Computed values

amorphous InGaZnO4 of low density (5.53 g/cm³), O atom (bonded to 1 In and 2 Ga at 1.83 to 2.20 Å), defect-free, quenched sample 5
functional: LAK on r2SCAN geometries
remark: such values missed their lab check; a learned potential made the glass
oxygen-17 quadrupolar coupling C_Q: 5.35 MHz